SiO$_2$ (silica) in P4$_1$2$_1$2, at 6 GPa; vdW-DF-cx (remark: doubtful: it includes the strain energy of another functional's geometry); enthalpy relative to the I4/mmm structure: -328.1 meV/atom